Calculated properties

1. CaF2-type cobalt disilicide, cobalt-site antimony, 1 in 8: hybrid DFT (HSE06) substitution energy E_sub 3.74 eV
2. yttrium nickel germanide (YNiGe) (#62), yttrium-site tantalum, 1 in 8: r²SCAN+rVV10 substitution energy E_sub 1.86 eV
3. YRuGa₃ intermetallic (#221), gallium-site aluminum (14-fold site), 1 in 18: DFT-PBEsol substitution energy E_sub 0.26 eV
4. rubidium iron selenide (RbFeSe₂) (#15), selenium-site arsenic, 1 in 16: hybrid DFT (HSE06) substitution energy E_sub 2.05 eV